First-principles data

crystal & case & functional & remark & tilt angle of the tails relative to the surface normal [°] \\
\hline
hydroxylated monoclinic ZrO2(-111), with 4.5 bridging OH per nm² & ordered monolayer of the silanetriol C6H8O3Si (O-H* + R-Si(OH)3 → O-Si(OH)2R* + H2O, R = phenyl), 2.25 molecules per nm², 1 per cell & rev-vdW-DF2 & this kind of calculation missed its lab check; such tilts were far too large; the silanes aren't cross-linked; protons moved, so the layer isn't quite the equation's product; includes a rearrangement of the surface & 54 \\
pristine Au(111) & ordered monolayer of the sulfonic acid C10H5F17O3S (R-SO3H → RSO3* + ½ H2, R = 1H,1H,2H,2H-perfluorodecyl), 2.29 molecules per square nanometre, with 1 in the computational cell & rev-vdW-DF2 & this kind of calculation missed its lab check; such tilts were far too large; without the herringbone reconstruction & 56 \\